First-principles data

We ran r²SCAN on substitutional calcium on the sodium site (Ca_{Na}) in NaO4I (C2/c) (1 in 4) (remark: doubtful) and found that its theoretical largest spacing between adjacent energy levels near the Fermi level is 2.379 eV.
When substitutional gallium on the zinc site (Ga_{Zn}) (site 2 of 4) in CdHg3Zn4S8 (P3m1) (1 in 12) is calculated with HSE06, the theoretical largest spacing between adjacent energy levels near the Fermi level is 0.689 eV and the theoretical ε(lowest unoccupied) − ε(highest occupied) is 0.000 eV.
We ran HSE06 on RbHg2F5 (Immm) and found that its theoretical largest spacing between adjacent energy levels near the Fermi level is 3.235 eV and its theoretical ε(lowest unoccupied) − ε(highest occupied) is 3.235 eV.
We ran HSE06 on Sb substituting for Si in chalcopyrite ZnSiP2 (I-42d) (1 in 8) and found that its theoretical largest spacing between adjacent energy levels near the Fermi level is 1.409 eV and its theoretical ε(lowest unoccupied) − ε(highest occupied) is 0.000 eV. Measurements on undoped ZnSiP2 (chalcopyrite, I-42d) find a band gap of 2.05 eV (single crystal, 298 K, approximate value).
We ran HSE06 on substitutional lead on the indium site (Pb_{In}) in ZrAuIn (F-43m) (1 in 8) and found that its theoretical largest spacing between adjacent energy levels near the Fermi level is 0.612 eV and its theoretical ε(lowest unoccupied) − ε(highest occupied) is 0.000 eV.
When substitutional chromium on the zinc site (Cr_{Zn}) (site 1 of 2) in 4H-ZnS (1 in 16) is calculated with r²SCAN+rVV10, the theoretical largest spacing between adjacent energy levels near the Fermi level is 1.121 eV and the theoretical ε(lowest unoccupied) − ε(highest occupied) is 0.000 eV. As measured, undoped ZnS (4H, P63mc) has a band gap of 3.85 eV.
We ran HSE06 on substitutional tungsten on the hafnium site (W_{Hf}) in polar orthorhombic HfO2 (Pca2_1) (1 in 8) (remark: doubtful) and found that its theoretical largest spacing between adjacent energy levels near the Fermi level is 2.776 eV. Experimentally, undoped HfO2 (amorphous) has a band gap of 5.7 eV (electron energy loss spectroscopy).
We ran r²SCAN on substitutional lithium on the sodium site (Li_{Na}) (11-fold site) in Na3CoO2 (P4_2/mnm) (1 in 24) and found that its theoretical largest spacing between adjacent energy levels near the Fermi level is 1.040 eV and its theoretical ε(lowest unoccupied) − ε(highest occupied) is 1.040 eV.